V2IrO6 (space group P4_2/mnm) / r2SCAN meta-GGA / theoretical bandgap energy: 0.00 eV
Ru2CaSe5 (space group Pc) / r2SCAN meta-GGA / theoretical bandgap energy: 0.00 eV